Formula, Case, Theory, Remark, Result
HI on Al/Ni-terminated NiAl(110) with 10.7 preadsorbed O atoms/nm², 0.94 nm² cell, rev-vdW-DF2, the surface itself rearranges; an adsorbed state may be short-lived, Bader charge on the adsorbate (net) 0.14 e; work-function difference between the surface with and without the adsorbate -0.41 eV; highest harmonic vibrational frequency of the adsorbate 2128 1/cm
Ta(N(CH3)2)4* → Ta(N(CH3)2)3* + N(CH3)2* on the Al-terminated Al3Ta(110) surface, -, rev-vdW-DF2, "this method missed its lab check; the barrier may be too low, as DFT didn't follow the whole path", activation energy from the adsorbed reactant 0.56 eV
"SiOCH, modeled as methylated amorphous SiO2 with 2.8 Si-CH3 and 1.4 OH per nm²", "reaction OH* + EtSH → SEt* + H2O (EtSH = ethanethiol), 1.45 nm² cell", ωB97M-V//r2SCAN+rVV10, r2SCAN+rVV10 missed its lab check on barriers; one patch of a glass that a learned potential made; the slab may have a lower form, reaction barrier from the adsorbed state 1.79 eV; transition-state energy relative to the separated reactants 1.16 eV
amorphous oxide with a metal composition of In:Ga:Zn = 5:1:3, "O atom (bonded to 2 In and 2 Zn; 3.17 Å from the defect) at an O vacancy holding two H (charge +2; as one H on metal and a hydroxyl; the missing O was bonded to 3 In and 1 Zn; nearest metals In at 2.1 Å, In at 2.1 Å, In at 2.6 Å, Zn at 2.7 Å and In at 3.6 Å)", r2SCAN, "not checked against measurements; a learned potential made the glass; includes a lasting rearrangement of the glass; without the cell's charged background, about 0.2 eV higher per unit of positive charge; with the core hole its sign may differ", "O 1s binding energy shift in the initial-state approximation, relative to the O mean in the pristine film 0.36 eV; initial-state oxygen 1s core-electron binding energy minus that of the same atom without the defect 0.03 eV"